DFT results

crystal & symmetry & case & functional & remark & quadrupole coupling eQVzz/h of ²⁵Mg [MHz] & net spin on the atom (in its Voronoi cell) [electrons] \\
\hline
MgO & Fm-3m & N on O's site, charge +2, spin 1/2, about C2v symmetry, nucleus: Mg with 5 O at 2.01 to 2.11 Å and 1 N at 2.33 Å, 2.33 Å from the atom with the most spin, mean of 2 alike & PBEsol on HSE06 geometries & this charge is never the stable one & 4.36 & 0.021 \\